Computed values

Q: What does HISS give for carbon on the silicon site near the interface of nitrided SiO2 on 4H-SiC(11-20) (0.9 Å into the 4H-SiC from interface 1, at a site bonded to 1 C + 2 N + 1 O) (remark: one site in one model; one charge is only metastable; the same calculation in HSE06 missed its lab check)?
A: The thermodynamic transition level ε(+2/+1) relative to the 4H-SiC valence band maximum is -0.47 eV and the thermodynamic transition level ε(-1/-2) relative to the 4H-SiC valence band maximum is 4.51 eV.